Computed values

Formula; Symmetry; Case; Theory; Remark; Mean density of states in a window of roughly ±0.2 eV centred on EF [states/eV per atom]
NbWS3Se; P3m1; +2.4% biaxial strain in the (0001) plane; GFN1-xTB (tight binding); doubtful: the average over energy may be far from the value at the Fermi level itself, and can even change the other way; 0.806